Simulation summary

Measurements on TaSe2 (R3m) find a density of 8.6 g/cm³ (3R) and a = 3.428 Å (3R). We ran PBE+D3(BJ) on 3R-tantalum diselenide (R3m configuration 1 prior to optimization) and found that its ρ is 8.839 g/cm3, its average distance from each atom to its closest neighbor is 2.595 Å, its lattice parameter along the a axis is 3.425 Å, its unit cell dimension c is 18.80 Å and its shortest interatomic distance involving Ta is 2.594 Å. We ran MACE-MPA-0 (machine-learned potential) on NiCo2Ge (nickel cobalt germanide) [Fm-3m, #225] and found that its bulk modulus is 225 GPa.